Simulation summary

Ge₂SeS in R3m, neutral S-site vacancy (VS), S-rich limit by r²SCAN+rVV10 -> unrelaxed formation energy 2.77 eV, change of net moment 0.0 μB
SbOF₃ in P-1, F-site vacancy (VF), 2i site at (0.4, 0.13, 0.27) by r²SCAN+rVV10 with HSE06 band edges -> unpaired electrons (charge +1) 0.00, unpaired electrons (charge 0) 1, unpaired electrons (charge -1) 0.00
Ag2CdSnSe3S in Cm, F on Se's site, site 4b at 0.12 0.24 0.74 by HSE06 -> transition level above valence band (+1/0) 0.81 eV, transition level below conduction band (+1/0) 0.01 eV
yttrium metaborate in Ibam, Zr on the Y site (ZrY), at the defect's most favorable μ limit by r²SCAN with HSE06 band edges -> formation energy with Fermi level in mid gap 0.74 eV
BaSr₃F₈ in Pm-3m, Sr antisite on the Ba site (SrBa) by r²SCAN with HSE06 band edges (remark: Its formation energy is below zero at every Fermi level, so either the crystal takes up this defect in bulk, or a competing phase that would limit it isn't listed) -> transition level above valence band (+1/0) 1.77 eV, transition level below conduction band (+1/0) 6.86 eV
hexagonal La(OH)3 in P63/m, (10-11) surface, ending in half a plane of H over O, half a plane of H and O, from the bulk band edges by r2SCAN -> electron affinity 1.08 eV
wurtz-stannite copper cadmium tin sulphide, Sn antisite on the Cu site (SnCu) by HSE06 (remark: further charges may be stable) -> transition level above valence band (+1/0) 1.12 eV, transition level below conduction band (+1/0) 0.01 eV
CaMg2(SO4)3 in P63/m by r2SCAN -> volume 12.3 Å³ per atom
AgAlSeS in I2₁2₁2₁, (011) facet, terminated by S over Al, from the bulk band edges by r2SCAN -> electron affinity 4.18 eV
Ca₂Hf₇O₁₆ in R-3, Hf-site vacancy (VHf), Wyckoff position 18f (0.0, 0.37, 0.89), at the chemical potential limit most favorable to the defect by r²SCAN with HSE06 band edges -> formation energy with Fermi level at valence band top (charge -4) 13.34 eV
ScNiRu in Imma, (011) facet, terminated by Ni₂Ru over Sc by r2SCAN -> work function 4.83 eV
double perovskite barium indium tantalate, N on the O site (NO) by HSE06 -> transition level above valence band (+3/+2) 0.54 eV, transition level below conduction band (+3/+2) 5.34 eV, transition level above valence band (+2/0) 1.52 eV, transition level below conduction band (+2/0) 4.36 eV, transition level above valence band (0/-1) 1.89 eV, transition level below conduction band (0/-1) 3.99 eV
GaAl7N8 in Cm, interstitial H by r²SCAN with HSE06 band edges -> transition level above valence band (+1/-1) 3.08 eV, transition level below conduction band (+1/-1) 2.14 eV
cubic gallium monoarsenide, complex formed by an As-site vacancy and Cu on the Ga site (VAs–CuGa) by r2SCAN (remark: v_As can rearrange into a lower defect) -> binding energy (positive if they attract) (Cu_Ga(0) + v_As(+1) → Cu_Ga–v_As(+1)) 1.13 eV, binding energy (positive if they attract) (Cu_Ga(-2) + v_As(+1) → Cu_Ga–v_As(-1)) 1.15 eV
Ca2Rh5B4 in Fmmm, (001) surface, ending in half a plane of Rh over Ca by r2SCAN -> work function 3.48 eV
C18H32CdN6O8 in C2, C vacancy, site 4c at 0.16 0.72 0.32, in equilibrium with the phases into which the crystal would decompose by r²SCAN+rVV10 with HSE06 band edges (remark: further charges may be stable) -> formation energy with Fermi level at valence band top (charge 0) 0.61 eV